Compound	System	Functional	Remark	Result
a free-standing (001) film of 6 cation layers cut from polar orthorhombic (Pca21) HfO2	polar axis c, with 2 HF taken up on each face per 26 Å² cell, faces named by its polarization as cut	PBEsol on r2SCAN+rVV10 geometries	not checked against measurements; the film left that phase as it relaxed, and what it became depends on the search	surface excess energy per unit area relative to the parent crystal and gaseous HF at 0 K, averaged over both sides -0.990 J/m^2; total energy referenced to the bulk monoclinic (P21/c) crystal and isolated HF molecules at T = 0 K -209.8 meV per cation
a free-standing (001) film of 6 cation layers cut from tetragonal (P42/nmc) ZrO2	indexed on a 3.6 × 3.6 × 5.2 Å cell, with 2 H2O taken up on each face per 26 Å² cell	r2SCAN on r2SCAN+rVV10 geometries	not checked against measurements; the film left that phase as it relaxed, and what it became depends on the search	surface excess energy per unit area relative to the parent crystal and gaseous H2O at 0 K, averaged over both sides -0.287 J/m^2; total energy referenced to the bulk monoclinic (P21/c) crystal and isolated H2O molecules at T = 0 K 2.6 meV per cation
substrate-free Hf0.5Zr0.5O2 film with a thickness of 5 cation layers, cut parallel to the (111) plane of the polar Pca21 crystal	slab with 1 additional O per side in a 45 Å² cell forming surface peroxide, c as the polar axis, Hf planes alternating with Zr planes	r2SCAN on r2SCAN+rVV10 geometries	not checked against measurements; includes the effect of the field from its faces' net charge	surface excess energy per unit area relative to the parent crystal and gaseous O2 at 0 K, averaged over both sides 1.477 J/m^2; total energy referenced to the bulk monoclinic (P21/c) crystal and isolated O2 molecules at T = 0 K 473.1 meV per cation; E_ads per O bound as peroxide (vs. bare film + O2, negative if favorable) 0.180 eV